harmonic transition-state theory on r2SCAN+rVV10//rev-vdW-DF2 run on the reaction NH3* → NH2* + H* on Ir(211) precovered with 1.6 (Cp) per nm², 1.82 nm² cell (remark: the same calculation in rev-vdW-DF2 missed its lab check on clean surfaces' barriers) finished: log10(k_1/s⁻¹), forward step, T = 200 °C = 3.6, log10(k_1/s⁻¹), forward step, T = 300 °C = 5.2, log10(k_1/s⁻¹), forward step, T = 400 °C = 6.4, base-10 logarithm of the per-site reverse rate constant in s⁻¹ at 300 °C and unit coverages = -1.9